First-principles data

crystal & space group & system & method & remark & magnetic moment per atom [Bohr magnetons per atom] \\
\hline
Cs$_{2}$NiO$_{2}$ & I4/mmm & - & GGA-PBE & - & 0.40 \\
FePd$_{2}$Pt & Fmmm & - & LDA & - & 0.96 \\
orthorhombic CrI$_{2}$ & - & - & HSE06 & - & 1.33 \\
Na$_{2}$ReI$_{6}$ & R$\bar{3}$ & - & LDA & - & 0.33 \\
Fe$_{2}$CoNi & Pmma & - & GGA-PBEsol & - & 1.73 \\
NiFe (100) surface & C2 & 8.1 Å film & r²SCAN & - & 1.79 \\
Fe$_{2}$CoMn (110) surface & P4/mmm & 5.9 Å film & r²SCAN & - & 2.73 \\
Co$_{3}$Fe$_{2}$Ni & Pmm2 & - & GGA-PBEsol & - & 1.74 \\
Mn$_{2}$PdNi & - & slab model of the (110) surface, about 8 Å thick (on the ordered crystal's own axes), with Co for the outermost Mn & GGA-PBE & - & 1.62 \\
Au$_{2}$Ag & - & slab model of the (0001) surface, about 14 Å thick ({111} on the underlying cubic axes), with Ni for the outermost Au & LDA & - & 0.17 \\
Fe$_{3}$Co$_{2}$Al (110) surface & P4/mmm & 3.9 Å film & GGA-PBEsol & - & 1.84 \\
Fe2Co5 & C2/m & - & GGA-PBEsol & - & 1.88 \\
CdMnTe2 & P-3m1 & (10-10) surface, 11.0 Å film & GGA-PBEsol & not the ground state & 1.22 \\
HfTi$_{2}$VO$_{8}$ & P$\bar{1}$ & - & PW91 & - & 0.08 \\
Mn$_{2}$SbPSe$_{6}$ & - & 2D sheet & HSEsol & - & 0.80 \\
Na$_{6}$Mn$_{2}$C$_{2}$AsPO$_{14}$ & Pm & - & GGA-PBEsol & - & 0.38 \\
TiCrSb$_{2}$ & P$\bar{3}$m1 & - & PW91 & - & 0.51 \\
Fe$_{3}$Ni$_{2}$ (010) surface & Fmmm & 7.6 Å film & GGA-PBE & - & 1.87 \\
VSnSe$_{4}$ & C2/m & 2D sheet, 2 layers & LDA & - & 0.02 \\
hexagonal MnNiGe (11$\bar{2}$0) surface & - & 4.1 Å film & LDA & - & 1.27 \\
Co$_{2}$Pd & - & slab model of the (001) surface, about 12 Å thick ({110} on the underlying cubic axes), with Fe for the outermost Co & GGA-PBE & - & 1.57 \\
FePt$_{2}$Hg (110) surface & P4/mmm & 8.1 Å film & r²SCAN & - & 0.96 \\
TiCoCu$_{2}$ (110) surface & Pmmm & 8.7 Å film & GGA-PBE & doubtful & 0.04 \\
B2 CoFe & Pm-3m & (110) surface, 5.9 Å film & r²SCAN & - & 2.35 \\